Calculated properties

Crystal	Symmetry	Method	Remark	ΔHf [eV/atom]	experiment
CdVO3	#63	LDA	doubtful: it includes the strain energy of another functional's geometry	-2.06	-
Ba2NbSnO6	P4/mmm	MACE-MPA-0 (machine-learned potential)	-	-2.62	-
TiFeO3	#38	PBEsol	-	-2.18	TiFeO3 (ilmenite, R-3): formation enthalpy -1233.3 kJ/mol (298 K)
Zn4SnTe5	I4/mmm	PBEsol	-	-0.16	-
MgAl2Se4	#166	r2SCAN+D3(BJ)	-	-1.14	-
Pd3SeS5	#146	rVV10	-	-0.30	-
NbPt2	Fd-3m	optB86b-vdW	-	-0.27	-
Zr2MoAu	#225	RPA@r2SCAN	-	-0.24	-
MgZn2CdTeSSe2	#6	PBEsol	-	-0.70	-
La2TaNb3Ir4	#21	optB86b-vdW	doubtful: it includes the strain energy of another functional's geometry	-0.54	-
Li4TiS4	#121	PBEsol	-	-1.33	-
Mg2Zr2Al	I4/mmm	PBEsol	-	-0.21	-